Q: What does PBEsol give for the neutral Cu_Sn defect (site 2 of 2) in hexagonal Au4CuSn3 intermetallic in P-6m2, hexagonal (32-atom host supercell)?
A: The DOS near E_F (about ±0.4 eV) is 0.411 states/eV per atom.

Task: estimate the optPBE-vdW result for the Sb_S defect in monoclinic Ag2In2SSe3 in C2, monoclinic (substituted fraction x = 1/4).
Answer: calculated ε(lowest unoccupied) − ε(highest occupied) 0.000 eV

Q: What does PBEsol give for Ba6PN2 in C2/m (remark: doubtful: it relaxed to a cell whose proportions differ from the given one's by over 8%)?
A: The wavenumber of the lowest-lying optical phonon at the Brillouin zone centre (negative if imaginary) is 35.40 cm^-1.

Task: estimate the MS0 result for the neutral v_Te defect (site 1 of 2) in monoclinic Hf5S6Se2Te2 in Cm, monoclinic (30-site supercell, all Δμ = 0 relative to the elemental phases) (remark: doubtful: it includes the strain energy of another functional's geometry).
Answer: formation enthalpy 2.53 eV

Q: What does HISS give for the (010) surface of Ga3Al2NP4 in Cm (5.6 Å film)?
A: The electron affinity (EA) is 4.58 eV.

Task: estimate the PBEsol result for a rhombohedral ordered Mg0.5Cd0.5Te(11-20) slab in R3m, rhombohedral (d_slab = 11.4 Å).
Answer: γ_surf 0.32 J/m2

Task: estimate the r2SCAN result for the (101) surface plane of tetragonal V3Rh2 intermetallic in I4/mmm, tetragonal (d_slab = 8.6 Å).
Answer: mean NN distance 2.392 Å, slab thickness d between the centres of the outermost atoms 7.180 Å and shortest interatomic distance 2.294 Å

Q: What does AM05 give for the neutral Mg_Ag defect (next to 6 Ag and 6 Ga) in monoclinic MgAg5Ga6 intermetallic in C2/m, monoclinic (36-atom host supercell)?
A: The DOS near E_F (about ±0.4 eV) is 0.340 states/eV per atom.